Task: estimate the r²SCAN result for a Ga atom (bonded to 4 O; 3.65 Å from the defect) at interstitial H (charge -1; as H on metal; nearest metals In at 1.8 Å, Ga at 2.7 Å, Zn at 2.8 Å, Ga at 3.1 Å and In at 3.3 Å) in low-density amorphous InGaZnO4 (4.75 g/cm³) (remark: such values missed their lab check; a learned potential made the glass; usually not the lowest form at this charge).
Answer: ⁷¹Ga quadrupole coupling C_Q (eQV_zz/h) 24.8 MHz and electric field gradient asymmetry parameter 0.85